With r2SCAN meta-GGA, we obtain for tetragonal Li2 S4 Ta1 Tl1 [I-42m, tetragonal] an energy spacing of the two uppermost valence bands of 0.67 eV. Calculations on orthorhombic As2 Hg4 O7 [Pnma, orthorhombic] with r2SCAN meta-GGA yield an energy spacing of the two uppermost valence bands of 0.03 eV. Calculations on monoclinic C17H10Br2F2N6 [P21/m, monoclinic] with r2SCAN+rVV10 yield an energy spacing of the two uppermost valence bands of 0.00 eV. Calculations on rhombohedral Na1 O6 Pa1 Sc2 [R3, rhombohedral] with r2SCAN meta-GGA yield an energy spacing of the two uppermost valence bands of 0.17 eV. Calculations on Cs4Rb2BiAs [P-6m2] with r2SCAN+rVV10 yield an energy spacing of the two uppermost valence bands of 0.08 eV. With r2SCAN+rVV10, we obtain for hexagonal Ca3 S7 Sn2 [P63, hexagonal] an energy spacing of the two uppermost valence bands of 0.00 eV. With r2SCAN+rVV10, we obtain for Cs2LiInSb2 [Ibam] an energy spacing of the two uppermost valence bands of 0.10 eV. Calculations on trigonal ordered Cs1.5Rb1.5Bi [P3m1, trigonal] with r2SCAN+rVV10 yield an energy spacing of the two uppermost valence bands of 0.04 eV. With r2SCAN meta-GGA, we obtain for La(SO4)Cl [P21/c] an energy spacing of the two uppermost valence bands of 0.00 eV. Calculations on KLiO [Pnma] with r2SCAN meta-GGA yield an energy spacing of the two uppermost valence bands of 0.00 eV. With r2SCAN meta-GGA, we obtain for tetragonal Ag4 S4 Zr1 [I-42m, tetragonal] an energy spacing of the two uppermost valence bands of 0.06 eV. With r2SCAN meta-GGA, we obtain for SrIn2SnO6 [R-3] an energy spacing of the two uppermost valence bands of 0.00 eV. Calculations on RbK2TaTe4 [I-42m] with r2SCAN+rVV10 yield an energy spacing of the two uppermost valence bands of 0.05 eV. With r2SCAN meta-GGA, we obtain for monoclinic yttrium pentaborate [P21/c, monoclinic] an energy spacing of the two uppermost valence bands of 0.00 eV. Calculations on Li2Mg2TeO6 [C2/m] with r2SCAN meta-GGA yield an energy spacing of the two uppermost valence bands of 0.43 eV. Calculations on trigonal F2 Hg1 O6 S2 [P-3, trigonal] with r2SCAN+rVV10 yield an energy spacing of the two uppermost valence bands of 0.16 eV.